First-principles data

DFT (r2SCAN) run on Cr2RuRh (space group Cm) finished: Curie temperature = 791 K
DFT (r2SCAN) run on Ni2PtSi (space group I4/mcm) finished: field gradient Vzz (Pt) = -17.4 ×10²¹ V/m², field gradient's asymmetry (Pt) = 0.00
r2SCAN with HSE06 band edges run on Ba2O3Sr (space group Immm), Sr self-interstitial, in the growth limit that most favours this defect (remark: further charges may be stable) finished: formation energy with Fermi level in mid gap = 1.73 eV
r2SCAN with HSE06 band edges run on Ca2TiO4 (space group Pnma), Nb on Ti's site finished: transition level above valence band (+1/0) = 4.86 eV, transition level below conduction band (+1/0) = 0.97 eV, transition level below conduction band (0/-1) = 0.20 eV
r2SCAN+U run on CoNiO12P4 (space group C2/c), at T = 300 K finished: median free path (heat carriers) = 9.1 nm
r2SCAN with HSE06 band edges run on Sr5Ti2N6 (space group C2/c), O on N's site, site 8f at 0.06 0.48 0.38, in the growth that favours it most (remark: further charges may be stable) finished: formation energy with Fermi level in mid gap = 0.22 eV
DFT (r2SCAN) run on Bi2O5Ru (space group P21/c) finished: net magnetic moment = 0.00 μB/atom
DFT (r2SCAN) run on Ca2NbO4 (space group Pbam) finished: volume = 12.7 Å³/atom
DFT (r2SCAN) run on Np6PuN12 (space group R-3) finished: mean Bader charge (Np) = 2.32 e, mean Bader charge (Pu) = 2.20 e, mean Bader charge (N) = -1.34 e
r2SCAN+rVV10 run on I41md NbP(001) on Pmc21 AlInN2(010) [wurtzite (10-10)] finished: interface dipole = 0.55 eV
r2SCAN+rVV10 run on tetragonal TaP(001)/cubic SrO(100) interface (remark: this method failed a lab check: work of separation) finished: work of separation = 0.54 J/m²
DFT (r2SCAN) run on O12SnV4 (space group C2) finished: rms displacement along one axis at 298 K (Sn) = 0.092 Å, rms displacement along one axis at 298 K (V) = 0.105 Å, rms displacement along one axis at 298 K (O) = 0.140 Å
r2SCAN+rVV10 with HSE06 band edges run on film of tetragonal Ba2HfS4(001) on orthorhombic FeSe2(010) finished: valence offset (film less substrate) = -0.36 eV, conduction offset (film less substrate) = -0.29 eV
HSE06 with a spin-orbit shift run on BiTeBr/WSe2 van der Waals heterostructure (remark: unreliable, as it has next to no gap) finished: computed lower sheet's gap = 1.720 eV, computed upper sheet's gap = 1.226 eV
r2SCAN with HSE06 band edges run on Al2GeO4F2 (space group Pnma), Sb on Ge's site, in the growth that favours it most finished: formation energy with Fermi level at valence band top (charge +1) = -2.02 eV, formation energy with Fermi level at valence band top (charge 0) = 2.24 eV, formation energy with Fermi level at valence band top (charge -1) = 6.83 eV
r2SCAN+U run on Mn2Fe(PO4)3 (space group C2/c), at 300 K finished: median free path (heat carriers) = 3.2 nm, median speed (heat carriers) = 2.7 km/s, median lifetime (heat carriers) = 1.3 ps